Relaxed structures from a DFT study of interstitial Mg in Zn4SeS3 (P-43m)

They can include metastable forms and reference structures, such as a clean host or a free molecule. Learned potentials proposed many of the starting structures, and made any amorphous part.

A periodic cell (MgS18Se6Zn24, charge +2), relaxed in HSE06:
49
Lattice="-5.4591 -5.4591 5.4591 -5.4591 5.4591 5.4591 -5.4591 0 -10.9182" pbc="T T T"
S -8.187 0.006 -8.165
Zn -6.888 1.396 -6.828
Se -10.888 -5.434 -5.464
S -8.19 -2.803 -5.465
Se -10.903 0.01 -5.455
Se -5.468 0 -5.464
S -8.193 2.841 -5.46
Zn -9.483 1.392 -4.083
Zn -6.838 -1.411 -4.049
Zn -9.691 -3.887 -3.904
S -10.827 2.834 -2.839
S -5.446 -2.71 -2.729
S -8.185 -0.004 -2.748
S -2.703 -0.02 -2.717
S -11.01 -2.628 -2.632
S -13.667 0.029 -2.64
S -5.354 2.625 -2.631
Zn -12.136 1.572 -1.559
Zn -6.821 -4.023 -1.402
Zn -9.475 -1.377 -1.38
Zn -4.043 -1.404 -1.393
Zn -6.869 1.353 -1.362
Zn -9.495 4.106 -1.401
S -8.19 -2.738 -0.01
Mg -13.645 -0.002 -0.005
Se -10.944 0.022 0.007
Se -5.462 -0.041 -0.007
S -8.212 2.729 -0.038
Zn -9.469 -4.109 1.385
Zn -6.866 -1.404 1.397
Zn -1.447 -1.371 1.378
Zn -4.051 1.346 1.358
Zn -9.505 1.445 1.427
Zn -6.896 4.069 1.354
Zn -12.108 -1.541 1.575
S -13.625 0.022 2.639
S -5.559 2.619 2.633
S -5.467 -2.718 2.731
S -8.223 -0.023 2.706
Zn -4.271 3.911 3.893
Zn -6.873 -4.021 4.029
Zn -4.081 -1.406 4.046
Zn -9.475 -1.391 4.111
Zn -6.911 1.34 4.065
S -8.161 -2.737 5.499
Se -10.921 0.003 5.456
S -8.177 2.713 5.468
Zn -6.883 -1.347 6.857
Zn -9.556 1.431 6.858

A periodic cell (MgS18Se6Zn24, charge +1, net moment 1 μB), relaxed in HSE06:
49
Lattice="-5.4591 -5.4591 5.4591 -5.4591 5.4591 5.4591 -5.4591 0 -10.9182" pbc="T T T"
Zn -6.916 1.471 -6.839
S -8.284 -2.717 -5.493
Se -5.463 0.095 -5.455
Se -10.952 0.039 -5.403
S -8.248 2.765 -5.417
Zn -9.612 -4.006 -4.068
Zn -9.577 1.452 -4.019
Mg -6.971 -1.318 -3.921
S -10.965 -2.688 -2.71
S -2.781 0.045 -2.674
S -10.961 2.79 -2.662
S -5.501 2.77 -2.676
S -5.432 -2.708 -2.599
S -8.307 0.125 -2.595
Zn -12.537 1.281 -1.461
Zn -9.391 4.312 -1.475
Zn -9.569 -1.399 -1.356
Zn -6.863 -4.005 -1.304
Zn -4.058 -1.339 -1.295
Zn -6.882 1.461 -1.325
Zn -10.867 2.72 -0.135
S -8.223 -2.684 0.047
Se -10.962 0.018 0.035
Se -0.066 0.013 0.049
S -8.241 2.797 0.048
Se -5.503 0.047 0.054
Zn -12.35 -1.412 1.429
Zn -6.875 -1.378 1.433
Zn -4.112 1.442 1.449
Zn -9.538 -3.993 1.464
Zn -1.478 -1.335 1.466
Zn -6.902 4.114 1.495
Zn -9.485 1.346 1.589
S -13.586 0.147 2.663
S -5.51 -2.712 2.763
S -8.178 -0.028 2.832
S -2.785 0.057 2.785
S -5.529 2.742 2.778
Zn -6.898 -4.032 4.103
Zn -9.564 -1.391 4.135
Zn -4.145 -1.343 4.061
Zn -6.895 1.438 4.141
Zn -4.154 4.059 4.116
S -8.233 -2.728 5.499
Se -10.976 0.002 5.51
S -8.22 2.757 5.54
Zn -6.896 -1.396 6.853
Zn -9.598 1.435 6.874
S -8.314 -0.065 8.151

A periodic cell (MgS18Se6Zn24), relaxed in HSE06:
49
Lattice="-5.4591 -5.4591 5.4591 -5.4591 5.4591 5.4591 -5.4591 0 -10.9182" pbc="T T T"
Zn -6.918 -1.352 -9.449
S -8.23 0.055 -8.13
Zn -6.914 1.514 -6.837
S -8.373 -2.727 -5.498
Se -5.453 0.197 -5.458
S -8.278 2.759 -5.416
Zn -9.619 -4.038 -4.064
Mg -6.903 -1.374 -3.972
Zn -9.581 1.421 -4.026
S -10.971 -2.69 -2.748
S -2.788 0.04 -2.683
S -10.942 2.777 -2.727
S -8.276 0.081 -2.631
S -5.494 2.766 -2.643
S -5.442 -2.708 -2.482
Zn -9.558 -1.435 -1.378
Zn -12.495 1.299 -1.401
Zn -9.414 4.285 -1.422
Zn -6.869 -4.039 -1.279
Zn -4.05 -1.335 -1.269
Zn -6.879 1.435 -1.33
Zn -10.897 2.736 -0.119
S -8.197 -2.681 0.046
Se -10.968 -0.093 0.027
Se -0.09 0.013 0.03
S -8.15 2.801 0.043
Se -5.487 0.055 0.073
Zn -12.353 -1.454 1.436
Zn -6.895 -1.347 1.433
Zn -9.534 -3.95 1.465
Zn -9.577 1.415 1.529
Zn -4.096 1.448 1.461
Zn -6.881 4.102 1.495
S -5.533 -2.697 2.748
S -13.596 0.118 2.681
S -8.22 0.019 2.793
S -5.509 2.747 2.792
Zn -6.91 -4.025 4.088
Zn -9.557 -1.365 4.123
Zn -4.163 -1.345 4.053
Zn -6.918 1.44 4.116
Zn -4.143 4.079 4.117
S -8.234 -2.713 5.495
Se -10.947 0.001 5.537
Se -5.518 0.043 5.487
S -8.21 2.755 5.548
Zn -6.901 -1.377 6.848
Zn -9.585 1.448 6.891
S -8.296 -0.039 8.171

A periodic cell (MgS18Se6Zn24, charge +1, net moment 1 μB), relaxed in HSE06:
49
Lattice="-5.4591 -5.4591 5.4591 -5.4591 5.4591 5.4591 -5.4591 0 -10.9182" pbc="T T T"
Zn -6.853 -1.385 -9.519
S -8.171 0.038 -8.169
Zn -6.896 1.414 -6.797
Se -10.888 -0.009 -5.458
Se -5.46 -0.011 -5.458
S -8.168 2.82 -5.406
S -8.251 -2.79 -5.338
Zn -12.301 -1.385 -4.054
Zn -6.818 -1.421 -4.028
Zn -9.483 1.372 -4.048
Zn -9.676 -3.98 -3.837
S -10.782 2.792 -2.782
S -8.167 -0.024 -2.722
S -2.692 -0.03 -2.718
S -10.989 -2.66 -2.612
S -5.355 2.603 -2.609
Zn -12.892 2.144 -2.13
Zn -6.815 -4.053 -1.388
Zn -4.04 -1.409 -1.405
Zn -9.472 4.079 -1.386
Zn -9.503 -1.366 -1.35
Zn -6.871 1.34 -1.341
Mg -13.476 0.116 -0.131
S -8.195 -2.755 -0.014
Se -5.447 -0.052 0.015
Se -16.303 0.013 -0.009
Se -10.938 0.028 0.008
S -8.188 2.722 0.001
Zn -9.467 -4.115 1.397
Zn -6.891 -1.413 1.391
Zn -9.527 1.409 1.412
Zn -4.041 1.369 1.372
Zn -6.858 4.069 1.364
Zn -12.016 -1.504 1.55
S -5.514 -2.724 2.737
S -13.588 -0.003 2.671
S -8.224 -0.034 2.716
S -5.558 2.609 2.658
S -10.896 2.725 2.742
Zn -4.054 -1.434 4.013
Zn -4.237 3.829 3.973
Zn -6.86 -4.056 4.054
Zn -9.478 -1.404 4.119
Zn -6.907 1.318 4.068
S -8.155 2.732 5.432
S -8.147 -2.743 5.491
Se -10.881 0.015 5.48
Zn -9.509 1.484 6.896
S -8.267 -0.107 8.249

A periodic cell (MgS18Se6Zn24, charge -2), relaxed in HSE06:
49
Lattice="-5.4591 -5.4591 5.4591 -5.4591 5.4591 5.4591 -5.4591 0 -10.9182" pbc="T T T"
Zn -6.866 1.358 -6.983
S -8.229 2.643 -5.636
S -8.324 -2.708 -5.493
Se -5.592 -0.031 -5.495
Se -10.815 -5.336 -5.401
Zn -6.986 -1.424 -4.075
Zn -9.545 1.463 -4.117
Zn -8.707 -3.664 -3.219
S -5.216 -2.468 -2.83
S -2.581 0.106 -2.808
S -11.149 2.568 -2.798
S -5.377 2.588 -2.812
S -10.957 -2.682 -2.739
S -8.26 0.079 -2.741
Zn -3.886 -1.2 -1.468
Zn -6.873 1.501 -1.476
Zn -9.726 -1.208 -1.418
Zn -12.567 1.379 -1.405
Zn -9.822 3.809 -1.366
Mg -7.041 -2.82 -1.333
Se -5.445 0.064 -0.068
S -8.221 2.695 0.003
Se -11.128 0.119 0.068
S -8.507 -2.081 0.391
Zn -8.913 -4.385 0.67
Zn -12.241 -1.667 1.315
Zn -1.329 -1.316 1.309
Zn -4.037 1.45 1.342
Zn -6.81 4.122 1.297
Zn -9.53 1.368 1.414
Zn -6.773 -1.146 1.555
S -14.051 -0.716 2.333
S -2.759 -0.005 2.626
S -5.44 -2.687 2.658
S -5.469 2.75 2.66
S -8.185 0.135 2.847
Zn -9.524 -1.487 3.937
Zn -4.067 -1.357 4.008
Zn -6.739 -4.071 4.066
Zn -6.843 1.525 4.098
Zn -4.164 4.103 4.074
Zn -13.243 0.203 4.226
Se -10.855 0.019 5.274
S -8.157 -2.73 5.389
Se -5.485 0.02 5.418
S -8.194 2.834 5.437
Zn -6.877 -1.402 6.824
Zn -9.535 1.428 6.751
S -8.299 -0.033 8.101

A periodic cell (MgS18Se6Zn24, charge -4), relaxed in HSE06:
49
Lattice="-5.4591 -5.4591 5.4591 -5.4591 5.4591 5.4591 -5.4591 0 -10.9182" pbc="T T T"
Zn -6.839 1.43 -6.985
S -8.454 -2.763 -5.833
S -8.249 2.656 -5.614
Se -10.877 -0.066 -5.492
Se -5.556 0.089 -5.506
Se -10.721 -5.328 -5.419
Zn -6.747 -1.91 -4.494
Zn -9.519 1.426 -4.113
Zn -12.068 4.18 -4.044
Zn -8.655 -3.525 -3.394
S -10.962 -2.628 -2.774
S -2.735 -0.047 -2.777
S -5.398 2.558 -2.838
S -8.219 0.111 -2.698
S -10.957 2.636 -2.712
Mg -7.213 -2.119 -1.74
Zn -12.569 1.325 -1.594
Zn -9.882 -1.027 -1.444
Zn -6.926 1.605 -1.423
Zn -9.626 3.997 -1.294
Zn -3.885 -1.315 -1.244
Se -5.483 0.108 -0.022
Se -11.249 0.179 0.072
S -8.325 2.643 0.131
S -8.611 -2.008 0.256
Zn -8.783 -4.341 0.487
Zn -12.246 -1.665 1.289
Zn -4.027 1.488 1.328
Zn -6.937 -1.108 1.515
Zn -10.343 2.139 1.477
Zn -6.938 3.852 1.53
S -5.585 -2.747 2.487
S -13.765 -0.48 2.526
S -2.716 0.035 2.595
S -8.265 0.155 2.844
S -5.439 2.613 2.821
Zn -9.436 -1.563 3.832
Zn -4.168 -1.367 3.769
S -10.592 2.227 3.925
Zn -6.736 -4.225 3.978
Zn -6.886 1.366 4.179
Zn -12.632 0.434 4.359
S -8.085 -2.844 5.316
Se -10.756 -0.573 5.579
S -7.967 2.834 5.606
Zn -9.805 1.53 6.313
Zn -6.919 -1.44 6.77
S -8.337 -0.035 7.945
Zn -9.546 -1.329 9.471

A periodic cell (MgS18Se6Zn24, charge -3, net moment 1 μB), relaxed in HSE06:
49
Lattice="-5.4591 -5.4591 5.4591 -5.4591 5.4591 5.4591 -5.4591 0 -10.9182" pbc="T T T"
Zn -6.769 -1.311 -9.598
Zn -6.851 1.33 -6.923
S -8.443 -2.766 -5.683
S -8.23 2.668 -5.623
Se -10.793 -5.357 -5.414
Se -5.725 -0.116 -5.38
Zn -9.565 1.506 -4.118
Zn -7.203 -1.623 -3.989
Zn -8.635 -3.605 -3.195
S -5.106 -2.44 -2.841
S -2.589 0.12 -2.78
S -5.408 2.595 -2.841
S -11.07 2.662 -2.766
S -10.938 -2.709 -2.696
S -8.311 0.154 -2.721
Zn -12.544 1.426 -1.494
Zn -6.882 1.515 -1.483
Mg -6.981 -2.66 -1.359
Zn -3.828 -1.225 -1.431
Zn -9.771 -1.135 -1.416
Zn -9.726 3.966 -1.277
Se -5.456 0.043 -0.089
S -8.22 2.662 0.019
Se -11.169 0.177 0.071
S -8.606 -2.094 0.356
Zn -8.974 -4.473 0.617
Zn -12.271 -1.602 1.327
Zn -4.065 1.464 1.323
Zn -6.877 4.102 1.318
Zn -9.531 1.346 1.438
Zn -6.845 -1.187 1.482
S -14.014 -0.573 2.378
S -5.476 -2.695 2.581
S -2.753 0.039 2.592
S -5.489 2.726 2.682
S -8.183 0.086 2.856
Zn -9.5 -1.561 3.921
Zn -4.091 -1.337 3.897
Zn -6.696 -4.088 4.048
Zn -4.148 4.098 4.047
Zn -6.849 1.484 4.114
Zn -13.03 0.336 4.272
S -8.12 -2.772 5.38
Se -10.79 -0.145 5.353
Se -5.464 0.001 5.418
S -8.168 2.799 5.482
Zn -9.545 1.385 6.743
Zn -6.836 -1.451 6.82
S -8.261 -0.062 8.07

A periodic cell (MgS18Se6Zn24, charge -1, net moment 1 μB), relaxed in HSE06:
49
Lattice="-5.4591 -5.4591 5.4591 -5.4591 5.4591 5.4591 -5.4591 0 -10.9182" pbc="T T T"
Zn -6.836 1.394 -7.049
Zn -9.494 -1.366 -6.866
S -8.201 2.625 -5.666
Se -5.439 0.02 -5.596
Se -10.843 -5.32 -5.423
S -8.215 -2.693 -5.442
Zn -6.875 -1.314 -4.139
Zn -9.53 1.459 -4.133
Zn -8.758 -3.711 -3.326
S -8.72 4.637 -3.235
S -5.204 -2.432 -2.912
S -10.909 -2.652 -2.779
S -8.211 0.061 -2.777
S -2.616 0.121 -2.814
S -11.187 2.516 -2.811
S -5.396 2.674 -2.772
Zn -6.84 1.409 -1.459
Zn -9.614 -1.271 -1.412
Zn -3.883 -1.225 -1.444
Zn -12.535 1.313 -1.371
Zn -9.776 3.626 -1.418
Zn -8.328 -5.116 -1.289
Mg -6.751 -3.216 -1.313
Se -5.414 0.046 -0.04
S -8.176 2.67 -0.025
Se -11.033 0.06 0.054
S -8.289 -2.262 0.264
Zn -9.414 -4.039 1.263
Zn -12.282 -1.62 1.287
Zn -1.332 -1.317 1.299
Zn -6.85 4.168 1.258
Zn -9.5 1.374 1.395
Zn -4.036 1.467 1.366
Zn -6.762 -1.172 1.574
S -2.746 -0.009 2.638
S -5.499 2.793 2.626
S -5.412 -2.678 2.703
S -8.189 0.126 2.829
Zn -9.539 -1.36 4.027
Zn -6.769 -4.033 4.07
Zn -6.83 1.531 4.067
Zn -4.181 4.093 4.08
Se -10.949 0.158 5.3
S -8.189 -2.685 5.4
Se -5.474 0.033 5.4
S -8.187 2.811 5.433
Zn -6.866 -1.366 6.816
Zn -9.509 1.424 6.802
S -8.292 -0.05 8.133

A periodic cell (MgS18Se6Zn24, charge +2), relaxed in DD-RSH-CAM:
49
Lattice="-5.4591 -5.4591 5.4591 -5.4591 5.4591 5.4591 -5.4591 0 -10.9182" pbc="T T T"
S -8.187 -0.002 -8.161
Zn -6.892 1.402 -6.829
Se -10.878 -5.428 -5.472
S -8.186 -2.815 -5.46
Se -10.904 0.005 -5.452
Se -5.473 0.006 -5.469
S -8.186 2.856 -5.46
Zn -6.837 -1.414 -4.052
Zn -9.483 1.402 -4.093
Zn -9.702 -3.878 -3.898
S -8.189 0 -2.759
S -10.822 2.846 -2.843
S -5.445 -2.716 -2.733
S -2.692 -0.026 -2.708
S -11.01 -2.614 -2.618
S -13.676 0.031 -2.627
S -5.352 2.611 -2.625
Zn -12.133 1.579 -1.568
Zn -6.817 -4.027 -1.401
Zn -9.477 -1.362 -1.371
Zn -4.043 -1.411 -1.395
Zn -6.868 1.339 -1.359
Zn -9.489 4.122 -1.41
S -8.217 2.727 -0.052
S -8.2 -2.747 -0.014
Se -5.457 -0.051 0.001
Mg -13.647 0.002 -0.005
Se -10.958 0.032 0.009
Zn -6.901 4.064 1.346
Zn -9.466 -4.121 1.391
Zn -6.874 -1.41 1.393
Zn -1.44 -1.363 1.37
Zn -4.047 1.341 1.359
Zn -9.505 1.441 1.421
Zn -12.1 -1.545 1.581
S -13.618 0.036 2.626
S -5.566 2.612 2.621
S -5.47 -2.714 2.73
S -8.224 -0.027 2.707
Zn -4.277 3.902 3.888
Zn -6.87 -4.016 4.034
Zn -9.476 -1.398 4.111
Zn -4.079 -1.416 4.052
Zn -6.911 1.338 4.066
S -8.158 -2.731 5.508
Se -10.916 -0.004 5.459
S -8.176 2.713 5.471
Zn -6.886 -1.339 6.868
Zn -9.556 1.431 6.861

A periodic cell (MgS18Se6Zn24, charge +1, net moment 1 μB), relaxed in DD-RSH-CAM:
49
Lattice="-5.4591 -5.4591 5.4591 -5.4591 5.4591 5.4591 -5.4591 0 -10.9182" pbc="T T T"
Zn -6.917 1.474 -6.835
S -8.267 -2.704 -5.489
Se -5.468 0.094 -5.452
Se -10.952 0.037 -5.387
S -8.248 2.769 -5.41
Zn -9.609 -3.996 -4.077
Zn -9.575 1.455 -4.01
Mg -6.965 -1.314 -3.926
S -10.957 -2.688 -2.703
S -2.783 0.045 -2.675
S -5.51 2.766 -2.678
S -5.433 -2.694 -2.612
S -8.29 0.111 -2.61
S -10.959 2.794 -2.649
Zn -12.545 1.276 -1.47
Zn -9.386 4.331 -1.486
Zn -9.565 -1.395 -1.355
Zn -6.859 -3.994 -1.311
Zn -4.06 -1.335 -1.292
Zn -6.889 1.46 -1.323
Zn -10.867 2.728 -0.127
S -8.224 -2.686 0.045
Se -10.959 0.028 0.031
Se -0.057 0.006 0.046
S -8.259 2.797 0.045
Se -5.511 0.046 0.059
Zn -12.343 -1.405 1.423
Zn -6.874 -1.386 1.437
Zn -4.114 1.44 1.45
Zn -9.542 -3.993 1.464
Zn -1.476 -1.334 1.47
Zn -6.911 4.113 1.486
Zn -9.479 1.334 1.603
S -13.58 0.161 2.653
S -5.504 -2.716 2.771
S -8.172 -0.036 2.843
S -2.787 0.058 2.787
S -5.541 2.737 2.772
Zn -6.896 -4.038 4.103
Zn -9.568 -1.401 4.134
Zn -4.144 -1.339 4.068
Zn -6.892 1.434 4.149
Zn -4.157 4.048 4.11
S -8.233 -2.732 5.498
Se -10.983 -0.001 5.498
S -8.221 2.755 5.543
Zn -6.895 -1.406 6.856
Zn -9.605 1.43 6.87
S -8.322 -0.071 8.145

A periodic cell (MgS18Se6Zn24), relaxed in DD-RSH-CAM:
49
Lattice="-5.4591 -5.4591 5.4591 -5.4591 5.4591 5.4591 -5.4591 0 -10.9182" pbc="T T T"
Zn -6.913 -1.349 -9.445
S -8.231 0.056 -8.125
Zn -6.914 1.52 -6.833
S -8.364 -2.714 -5.497
Se -5.464 0.192 -5.457
S -8.282 2.761 -5.412
Zn -9.617 -4.03 -4.071
Mg -6.896 -1.379 -3.975
Zn -9.576 1.418 -4.018
S -10.969 -2.688 -2.748
S -2.786 0.042 -2.686
S -10.939 2.78 -2.714
S -8.259 0.063 -2.647
S -5.496 2.766 -2.642
S -5.444 -2.694 -2.484
Zn -9.552 -1.44 -1.381
Zn -12.498 1.296 -1.402
Zn -9.409 4.298 -1.43
Zn -6.87 -4.034 -1.284
Zn -4.049 -1.326 -1.264
Zn -6.881 1.428 -1.333
Zn -10.896 2.744 -0.115
Se -10.96 -0.095 0.021
Se -0.08 0.01 0.029
S -8.16 2.796 0.037
S -8.197 -2.684 0.051
Se -5.489 0.06 0.081
Zn -12.347 -1.455 1.429
Zn -6.894 -1.348 1.434
Zn -9.542 -3.952 1.463
Zn -9.579 1.412 1.537
Zn -4.094 1.45 1.465
Zn -6.886 4.098 1.488
S -5.531 -2.702 2.75
S -13.592 0.125 2.67
S -8.225 0.017 2.792
S -5.519 2.74 2.792
Zn -6.908 -4.03 4.089
Zn -9.56 -1.366 4.126
Zn -4.167 -1.34 4.056
Zn -6.922 1.437 4.121
Zn -4.147 4.072 4.114
S -8.236 -2.717 5.49
Se -10.956 0.004 5.531
Se -5.519 0.044 5.498
S -8.21 2.757 5.551
Zn -6.904 -1.382 6.848
Zn -9.588 1.444 6.89
S -8.296 -0.041 8.172

A periodic cell (MgS18Se6Zn24, charge -1, net moment 1 μB), relaxed in DD-RSH-CAM:
49
Lattice="-5.4591 -5.4591 5.4591 -5.4591 5.4591 5.4591 -5.4591 0 -10.9182" pbc="T T T"
Zn -6.829 1.387 -7.061
Zn -9.492 -1.369 -6.866
S -8.194 2.623 -5.675
Se -5.436 0.018 -5.597
Se -10.825 -5.294 -5.405
S -8.219 -2.697 -5.441
Zn -6.877 -1.313 -4.138
Zn -9.526 1.471 -4.132
Zn -8.766 -3.747 -3.347
S -8.731 4.612 -3.211
S -5.204 -2.427 -2.907
S -10.898 -2.66 -2.792
S -8.216 0.063 -2.778
S -2.601 0.129 -2.807
S -11.213 2.491 -2.818
S -5.392 2.668 -2.773
Zn -6.842 1.407 -1.458
Zn -9.614 -1.275 -1.414
Zn -3.875 -1.217 -1.443
Zn -12.56 1.293 -1.37
Zn -9.81 3.593 -1.405
Mg -6.753 -3.196 -1.323
Se -5.413 0.047 -0.039
S -8.176 2.671 -0.02
Se -11.037 0.063 0.056
S -8.277 -2.259 0.26
Zn -6.848 4.181 1.247
Zn -9.405 -4.04 1.264
Zn -12.282 -1.624 1.287
Zn -1.317 -1.306 1.303
Zn -9.501 1.37 1.402
Zn -4.04 1.473 1.368
Zn -6.756 -1.163 1.582
S -2.751 -0.011 2.634
S -5.505 2.808 2.622
S -5.405 -2.681 2.697
S -8.186 0.13 2.84
Zn -9.547 -1.355 4.024
Zn -6.762 -4.02 4.08
Zn -6.824 1.54 4.07
Zn -4.186 4.096 4.091
Zn -13.77 0.323 4.2
Se -10.962 0.185 5.274
S -8.197 -2.678 5.398
Se -5.467 0.036 5.396
S -8.179 2.823 5.438
Zn -6.86 -1.368 6.81
Zn -9.505 1.425 6.792
S -8.307 -0.067 8.12

A periodic cell (MgS18Se6Zn24, charge -2), relaxed in DD-RSH-CAM with forces of up to 0.12 eV/Å left:
49
Lattice="-5.4591 -5.4591 5.4591 -5.4591 5.4591 5.4591 -5.4591 0 -10.9182" pbc="T T T"
Zn -6.865 1.35 -6.993
S -8.228 2.64 -5.65
S -8.336 -2.711 -5.484
Se -5.607 -0.036 -5.486
Se -10.8 -5.316 -5.384
Zn -6.99 -1.434 -4.063
Zn -9.539 1.476 -4.112
Zn -8.733 -3.701 -3.24
S -5.22 -2.477 -2.815
S -2.574 0.117 -2.801
S -11.163 2.558 -2.791
S -5.354 2.56 -2.835
S -10.953 -2.69 -2.748
S -8.263 0.081 -2.741
Zn -3.884 -1.193 -1.467
Zn -6.871 1.5 -1.482
Zn -9.73 -1.207 -1.422
Zn -12.587 1.37 -1.401
Zn -9.837 3.801 -1.355
Mg -7.046 -2.82 -1.33
Se -5.447 0.067 -0.069
S -8.216 2.698 0.004
Se -11.135 0.122 0.071
S -8.498 -2.067 0.387
Zn -8.937 -4.372 0.682
Zn -12.231 -1.684 1.305
Zn -1.315 -1.305 1.315
Zn -4.042 1.457 1.343
Zn -6.809 4.139 1.291
Zn -9.528 1.364 1.416
Zn -6.767 -1.133 1.565
S -14.057 -0.744 2.33
S -2.766 -0.008 2.622
S -5.436 -2.69 2.651
S -5.474 2.763 2.66
S -8.179 0.143 2.859
Zn -9.519 -1.495 3.918
Zn -4.069 -1.358 4.01
Zn -6.73 -4.062 4.075
Zn -6.837 1.537 4.107
Zn -4.166 4.112 4.08
Zn -13.223 0.182 4.227
Se -10.845 0.027 5.254
S -8.161 -2.726 5.387
Se -5.479 0.027 5.421
S -8.186 2.852 5.443
Zn -9.528 1.431 6.743
Zn -6.874 -1.402 6.818
S -8.306 -0.04 8.091

A periodic cell (MgS18Se6Zn24, charge +1, net moment 1 μB), relaxed in DD-RSH-CAM:
49
Lattice="-5.4591 -5.4591 5.4591 -5.4591 5.4591 5.4591 -5.4591 0 -10.9182" pbc="T T T"
Zn -6.866 -1.397 -9.503
S -8.169 0.038 -8.157
Zn -6.902 1.427 -6.789
Se -10.881 -0.009 -5.459
Se -5.46 -0.013 -5.469
S -8.164 2.848 -5.4
S -8.256 -2.804 -5.327
Zn -12.309 -1.373 -4.053
Zn -9.473 1.378 -4.059
Zn -6.818 -1.427 -4.038
Zn -9.697 -3.967 -3.821
S -10.766 2.801 -2.789
S -8.167 -0.025 -2.732
S -2.687 -0.026 -2.714
S -11.002 -2.637 -2.597
S -5.343 2.597 -2.606
Zn -12.827 2.097 -2.076
Zn -6.813 -4.047 -1.4
Zn -4.031 -1.412 -1.404
Zn -9.456 4.088 -1.395
Zn -9.507 -1.346 -1.345
Zn -6.87 1.336 -1.347
Mg -13.523 0.099 -0.105
S -8.2 -2.755 -0.023
Se -5.442 -0.053 0.011
Se -16.304 0.002 0.009
Se -10.979 0.07 -0.034
S -8.184 2.723 -0.006
Zn -9.463 -4.122 1.392
Zn -6.892 -1.416 1.384
Zn -9.534 1.41 1.394
Zn -4.037 1.363 1.372
Zn -6.859 4.075 1.36
Zn -11.984 -1.495 1.542
S -13.582 0.002 2.648
S -5.575 2.593 2.642
S -5.517 -2.721 2.735
S -8.234 -0.035 2.702
S -10.889 2.731 2.736
Zn -4.045 -1.448 4.015
Zn -4.26 3.814 3.966
Zn -6.849 -4.06 4.065
Zn -9.475 -1.401 4.123
Zn -6.913 1.306 4.065
S -8.153 2.722 5.438
S -8.146 -2.745 5.494
Se -10.882 0.023 5.479
Zn -9.505 1.479 6.909
S -8.277 -0.114 8.27

A periodic cell (MgS18Se6Zn24, charge -4), relaxed in DD-RSH-CAM:
49
Lattice="-5.4591 -5.4591 5.4591 -5.4591 5.4591 5.4591 -5.4591 0 -10.9182" pbc="T T T"
Zn -6.852 1.434 -7.008
S -8.448 -2.724 -5.793
S -8.25 2.66 -5.628
Se -5.556 0.103 -5.525
Se -10.697 -5.301 -5.394
Zn -6.727 -1.858 -4.454
Zn -9.515 1.434 -4.11
Zn -12.048 4.191 -4.032
Zn -8.68 -3.577 -3.392
S -5.36 2.517 -2.877
S -10.97 -2.618 -2.791
S -2.739 -0.058 -2.769
S -8.193 0.076 -2.741
S -10.959 2.63 -2.698
Mg -7.225 -2.152 -1.724
Zn -12.588 1.351 -1.574
Zn -9.882 -1.018 -1.462
Zn -6.92 1.601 -1.456
Zn -9.619 3.984 -1.269
Zn -3.888 -1.318 -1.221
Se -5.488 0.12 -0.032
Se -11.254 0.183 0.068
S -8.328 2.601 0.122
S -8.614 -1.996 0.249
Zn -8.786 -4.335 0.516
Zn -12.217 -1.689 1.271
Zn -4.032 1.516 1.312
Zn -6.943 -1.084 1.515
Zn -10.331 2.109 1.525
Zn -6.959 3.835 1.518
S -5.599 -2.746 2.484
S -13.753 -0.535 2.529
S -2.727 0.041 2.579
S -8.288 0.189 2.834
S -5.438 2.625 2.824
Zn -9.438 -1.567 3.799
Zn -4.172 -1.369 3.761
Zn -6.723 -4.233 3.98
S -10.609 2.217 3.986
Zn -6.894 1.384 4.181
Zn -12.624 0.436 4.355
S -8.076 -2.832 5.293
Se -5.425 -0.055 5.416
Se -10.756 -0.617 5.576
S -7.96 2.843 5.624
Zn -9.795 1.5 6.326
Zn -6.93 -1.422 6.756
S -8.352 -0.005 7.941
Zn -9.55 -1.31 9.477

A periodic cell (MgS18Se6Zn24, charge -3, net moment 1 μB), relaxed in DD-RSH-CAM with forces of up to 0.12 eV/Å left:
49
Lattice="-5.4591 -5.4591 5.4591 -5.4591 5.4591 5.4591 -5.4591 0 -10.9182" pbc="T T T"
Zn -6.756 -1.301 -9.591
Zn -6.855 1.324 -6.936
S -8.457 -2.767 -5.653
S -8.23 2.666 -5.638
Se -10.779 -5.34 -5.4
Se -5.739 -0.113 -5.381
Zn -9.561 1.522 -4.111
Zn -7.193 -1.615 -3.988
Zn -8.661 -3.637 -3.211
S -5.383 2.563 -2.868
S -5.117 -2.439 -2.838
S -2.584 0.138 -2.773
S -10.936 -2.72 -2.707
S -8.308 0.152 -2.727
S -11.08 2.659 -2.749
Zn -12.563 1.423 -1.483
Zn -6.874 1.513 -1.491
Mg -6.987 -2.658 -1.356
Zn -3.829 -1.215 -1.432
Zn -9.776 -1.133 -1.427
Zn -9.731 3.96 -1.262
Se -5.46 0.043 -0.088
S -8.217 2.651 0.021
Se -11.177 0.181 0.073
S -8.606 -2.081 0.35
Zn -8.991 -4.458 0.626
Zn -12.257 -1.622 1.314
Zn -4.076 1.475 1.323
Zn -6.888 4.111 1.314
Zn -9.534 1.337 1.443
Zn -6.845 -1.179 1.489
S -14.012 -0.604 2.375
S -5.469 -2.694 2.575
S -2.764 0.037 2.587
S -5.499 2.743 2.686
S -8.179 0.092 2.871
Zn -9.49 -1.58 3.9
Zn -4.094 -1.335 3.904
Zn -6.681 -4.078 4.056
Zn -6.845 1.494 4.124
Zn -4.149 4.11 4.05
Zn -13.004 0.313 4.272
Se -10.772 -0.164 5.344
S -8.119 -2.773 5.381
Se -5.46 0.009 5.426
S -8.164 2.817 5.487
Zn -9.544 1.387 6.73
Zn -6.836 -1.451 6.816
S -8.266 -0.061 8.061
